{"formula": "Cd2 Pb1 Sb4 Si1", "sg": "I-42m, No. 121", "xc": "PET-OMat-S (machine-learned potential)", "elastic modulus C44 [GPa]": 21.58, "Poisson's ratio νH in the Hill approximation": 0.338, "speed of sound (longitudinal, polycrystalline) [km s⁻¹]": 3.096, "transverse acoustic velocity vT in polycrystalline form [km s⁻¹]": 1.532, "Debye temperature (elastic) [K]": 157.2}
{"formula": "Zr3Pt4As4", "sg": "I-42m", "xc": "PET-OMat-S (machine-learned potential)", "elastic modulus C44 [GPa]": 38.00, "Poisson's ratio νH in the Hill approximation": 0.356, "speed of sound (longitudinal, polycrystalline) [km s⁻¹]": 3.985, "transverse acoustic velocity vT in polycrystalline form [km s⁻¹]": 1.883, "Debye temperature (elastic) [K]": 227.3}
{"formula": "Ag1 O1 Sc1 Se1", "sg": "P4/nmm, No. 129", "xc": "r2SCAN", "elastic modulus C44 [GPa]": 6.42}
{"formula": "intermetallic V9Mo4", "sg": "R-3m, No. 166", "xc": "PET-OMat-S (machine-learned potential)", "elastic modulus C44 [GPa]": 56.96, "Poisson's ratio νH in the Hill approximation": 0.358, "speed of sound (longitudinal, polycrystalline) [km s⁻¹]": 6.119, "transverse acoustic velocity vT in polycrystalline form [km s⁻¹]": 2.879, "Debye temperature (elastic) [K]": 397.2}
{"formula": "intermetallic TiTa2Nb6", "sg": "P-31m, No. 162", "xc": "SevenNet-0 (machine-learned potential)", "elastic modulus C44 [GPa]": 20.40, "Poisson's ratio νH in the Hill approximation": 0.476, "speed of sound (longitudinal, polycrystalline) [km s⁻¹]": 4.157, "transverse acoustic velocity vT in polycrystalline form [km s⁻¹]": 0.889, "Debye temperature (elastic) [K]": 115.2}
{"formula": "Ca3GeSe4", "sg": "P4/mmm", "xc": "MACE-MPA-0 (machine-learned potential)", "elastic modulus C44 [GPa]": 23.19, "Poisson's ratio νH in the Hill approximation": 0.239, "speed of sound (longitudinal, polycrystalline) [km s⁻¹]": 4.775, "transverse acoustic velocity vT in polycrystalline form [km s⁻¹]": 2.798, "Debye temperature (elastic) [K]": 312.4}
{"formula": "Al2 Ba2 In1 S8 V1", "sg": "P-42m, No. 111", "xc": "HSE06", "elastic modulus C44 [GPa]": 12.90, "highest spin magnetic moment among all atomic sites [μB]": 1.832, "Poisson's ratio νH in the Hill approximation": 0.279, "speed of sound (longitudinal, polycrystalline) [km s⁻¹]": 4.037, "transverse acoustic velocity vT in polycrystalline form [km s⁻¹]": 2.235, "Debye temperature (elastic) [K]": 246.5}
{"formula": "yttrium gallium titanium nitride (Y2Ga2Ti2N)", "sg": "I4/mmm, No. 139", "xc": "PET-MAD-S 1.6 (machine-learned potential)", "elastic modulus C44 [GPa]": 13.68, "Poisson's ratio νH in the Hill approximation": 0.390, "speed of sound (longitudinal, polycrystalline) [km s⁻¹]": 4.112, "transverse acoustic velocity vT in polycrystalline form [km s⁻¹]": 1.749, "Debye temperature (elastic) [K]": 208.3}